First-principles data

With r2SCAN+rVV10, we obtain for FrK2As [#225] a me* of 0.15 m0. With r2SCAN, we obtain for AcGaRuO6 [#163] a me* of 4.20 m0. Calculations on Li2AgPdF6 [#1] with r2SCAN yield a me* of 4.90 m0. With r2SCAN+U, we obtain for NaMn2CrF8 [#65] a me* of 2.40 m0. With r2SCAN+rVV10, we obtain for TlUTe2Br [#11] a me* of 8.80 m0. With r2SCAN+rVV10, we obtain for CaLa2Se4 [#227] a me* of 0.65 m0. Calculations on TiNbO4 [#109] with r2SCAN+U yield a me* of 1.70 m0. With r2SCAN+U, we obtain for Ca2Co3O8 [P63mc] a me* of 2.60 m0.